Q: What does r²SCAN give for Al9Rh3La2 [Cmcm, no. 63]?
A: The unscreened free-electron (Drude) plasma energy is 2.80 eV, the smallest principal Drude plasma energy ħω_p is 2.10 eV, the lowest-energy plasmon is 15.53 eV, the solar absorptance α_s (opaque) is 49 %, the luminous transmittance T_lum for a 10 nm thin film is 18 % and the energy width ΔE of the hyperbolic window is 0.00 eV.

Q: What does r²SCAN give for InZnTi4N2 [P-6m2, no. 187]?
A: The unscreened free-electron (Drude) plasma energy is 2.43 eV, the smallest principal Drude plasma energy ħω_p is 1.97 eV, the lowest-energy plasmon is 14.69 eV, the solar absorptance α_s (opaque) is 44 %, the luminous transmittance T_lum for a 10 nm thin film is 22 % and the energy width ΔE of the hyperbolic window is 0.00 eV.

Task: estimate the r²SCAN result for AuPt2Ca3 [P4/mmm, no. 123].
Answer: unscreened free-electron (Drude) plasma energy 5.23 eV, smallest principal Drude plasma energy ħω_p 5.02 eV, lowest-energy plasmon 10.87 eV, localized surface plasmon resonance quality factor −ε_1/ε_2 at 633 nm 1.2, solar absorptance α_s (opaque) 34 % and luminous transmittance T_lum for a 10 nm thin film 36 %

Q: What does r²SCAN give for Sr2Pd5Ga3 [Ibam]?
A: The unscreened free-electron (Drude) plasma energy is 3.30 eV, the smallest principal Drude plasma energy ħω_p is 2.61 eV, the lowest-energy plasmon is 11.13 eV, the localized surface plasmon resonance quality factor −ε_1/ε_2 at 633 nm is 0.77, the solar absorptance α_s (opaque) is 34 % and the luminous transmittance T_lum for a 10 nm thin film is 37 %.

Q: What does r²SCAN give for SnGa2Ag [C2/c, no. 15]?
A: The unscreened free-electron (Drude) plasma energy is 7.09 eV, the smallest principal Drude plasma energy ħω_p is 5.20 eV, the lowest-energy plasmon is 12.63 eV, the localized surface plasmon resonance quality factor −ε_1/ε_2 at 633 nm is 1.3, the solar absorptance α_s (opaque) is 17 % and the luminous transmittance T_lum for a 10 nm thin film is 15 %.

Q: What does r²SCAN give for Ba3Cu2 [P4/mbm]?
A: The unscreened free-electron (Drude) plasma energy is 2.17 eV, the smallest principal Drude plasma energy ħω_p is 2.03 eV, the lowest-energy plasmon is 2.84 eV, the optical transparency window width ΔE above the plasmon is 0.00 eV, the localized surface plasmon resonance quality factor −ε_1/ε_2 at 633 nm is 0.46 and the solar absorptance α_s (opaque) is 41 %.

Q: What does r²SCAN give for Al3Zn2Ba2 [C2/m, no. 12]?
A: The unscreened free-electron (Drude) plasma energy is 3.31 eV, the smallest principal Drude plasma energy ħω_p is 1.76 eV, the lowest-energy plasmon is 10.16 eV, the solar absorptance α_s (opaque) is 46 %, the luminous transmittance T_lum for a 10 nm thin film is 31 % and the energy width ΔE of the hyperbolic window is 0.00 eV.

Task: estimate the r²SCAN result for Sc6CuAl5 [Cmmm].
Answer: unscreened free-electron (Drude) plasma energy 3.14 eV, smallest principal Drude plasma energy ħω_p 3.01 eV, lowest-energy plasmon 14.28 eV, localized surface plasmon resonance quality factor −ε_1/ε_2 at 633 nm 0.01, solar absorptance α_s (opaque) 46 % and luminous transmittance T_lum for a 10 nm thin film 21 %